Q: What does DFT (r2SCAN) give for Ba2 In4 Ir1 Ni1 (space group Amm2)?
A: The principal component of the electric field gradient at the iridium site is 20.6 ×10²¹ V/m² and the EFG asymmetry (Ir) is 0.03.

Q: What does r2SCAN with spin–orbit coupling give for Co2 Fe1 Ga1 N1 (space group P4/mmm)?
A: The orbital magnetic moment of iron with spins along c is 0.053 μ_B, the orbital magnetic moment of cobalt with spins along c is 0.000 μ_B and the orbital magnetic moment of iron with spins along the a axis is 0.019 μ_B.

Q: What does r2SCAN with spin–orbit coupling give for Br1 Cr3 I6 Se1 (space group P3m1)?
A: The magnetocrystalline anisotropy coefficient is 0.22 MJ/m³, the magnetic anisotropy energy (MAE) is 0.16 meV per magnetic atom, the anisotropy field B_a is 1.8 T, the dimensionless magnetic hardness (κ) is 1.70 and the BH_max limit is 19 kJ/m³.

Task: estimate the r2SCAN+U result for a chemically disordered alloy of CaAl₀.₅Cr₁.₅O₄ (space group Pnma).
Answer: spin magnetisation per atom 0.00 Bohr magnetons per atom

Task: estimate the DFT (r2SCAN) result for amorphous SiO2/largely crystalline HfO2 with an oxide layer of 50% V and 50% W (remark: a learned potential made the glass).
Answer: ΔV_th -0.227 V, added stack thickness Δt 4.048 angstrom and per-cation energy referenced to the corresponding crystalline oxide -0.025 eV

Task: estimate the r2SCAN+rVV10 result for InGaP₂ (001) (P-4m2) [zincblende (100)]/CaGeN₂ (001) (I-42d).
Answer: shortest interfacial contact distance 1.99 angstrom

Q: What does DFT (r2SCAN) give for Co1 Cr1 Rb2 Se4 (space group Fddd) (remark: With all its spins parallel, the crystal lies 36 meV per spin above this order in r2SCAN+rVV10, which is far less than in the model. So its spins don't follow the model, and none of these values can be relied on)?
A: The Néel temperature is 180 K, the MFA critical temperature T_c is 910 K, the Curie–Weiss θ is -967 K, the magnon bandwidth W is 238 meV, the highest magnon speed is 40 km s⁻¹ and the lowest spin-wave speed c_min is 12 km s⁻¹.

Task: estimate the r2SCAN+rVV10 result for Au1 Bi2 Sm1 (space group P4/nmm).
Answer: principal component of the electric field gradient at the gold site -3.59 ×10²¹ V/m², EFG asymmetry (Au) 0.00, magnitude of e²qQ/h at the Au site 47.5 MHz and Au NQR frequency ν_NQR (highest line) 23.8 MHz